Simulation summary

We ran r²SCAN on cubic boron arsenide (No. 216) (under [110] uniaxial tensile stress) and found that its transverse strain (perpendicular to the load and to [001], at 15% tensile strain) is -0.2 %, its transverse strain (perpendicular to the load and to [001], at 17.5% tensile strain) is -0.1 %, its transverse strain (perpendicular to the load and to [001], at 20% tensile strain) is -0.2 %, its transverse strain (perpendicular to the load and to [001], at 22.5% tensile strain) is -0.1 %, its transverse strain (perpendicular to the load and to [001], at 25% tensile strain) is -0.2 % and its transverse strain (perpendicular to the load and to [001], at 27.5% tensile strain) is -0.2 %. When hexagonal gallium nitride (No. 186) (wurtzite, [0001] tension at a fixed hydrostatic pressure of 4 GPa, other stress components relaxed, stress and strain relative to the hydrostatic state) is calculated with r²SCAN, the transverse strain (perpendicular to the load and to [2-1-10], at 1% tensile strain) is -0.2 %, the transverse strain (perpendicular to the load and to [2-1-10], at 2.5% tensile strain) is -0.5 %, the transverse strain (perpendicular to the load and to [2-1-10], at 5% tensile strain) is -0.9 %, the transverse strain (perpendicular to the load and to [2-1-10], at 7.5% tensile strain) is -1.2 %, the transverse strain (perpendicular to the load and to [2-1-10], at 10% tensile strain) is -1.4 % and the transverse strain (perpendicular to the load and to [2-1-10], at 12.5% tensile strain) is -1.5 %. We ran r²SCAN on cubic cobalt disilicide (No. 225) (cubic fluorite, constant equitriaxial tension of 2 GPa plus stretching along [100], other σ components relaxed, Δσ and Δε taken from the equitriaxial state) (remark: run without spin, though a magnetic state lies lower at the highest stress; past the first instability in r2SCAN) and found that its transverse strain (along [010], at 45% tensile strain) is -9.0 %, its transverse strain (along [010], at 47.5% tensile strain) is -9.2 %, its transverse strain (along [010], at 50% tensile strain) is -9.4 %, its transverse strain (along [010], at 52.5% tensile strain) is -9.5 %, its transverse strain (along [010], at 55% tensile strain) is -9.7 % and its transverse strain (along [010], at 57.5% tensile strain) is -9.8 %. When orthorhombic nickel monosilicide (No. 62) (MnP structure with b < a < c, under uniaxial tensile stress in the [001] direction) is calculated with r²SCAN, the transverse strain (perpendicular to the load and to [100], at 14% tensile strain) is -10.1 %, the transverse strain (perpendicular to the load and to [100], at 15% tensile strain) is -10.1 %, the transverse strain (perpendicular to the load and to [100], at 15.3% tensile strain) is -10.1 %, the transverse strain (perpendicular to the load and to [100], at 15.6% tensile strain) is -10.1 %, the transverse strain (perpendicular to the load and to [100], at 16.2% tensile strain) is -9.6 % and the transverse strain (perpendicular to the load and to [100], at 17.5% tensile strain) is -5.1 %.